DFT results

* SiAlON glass (25.7 at.% Si, 15.7 at.% Al, 25.8 at.% O and 32.8 at.% N): r²SCAN (remark: a learned potential made the glass) static relative permittivity 8.361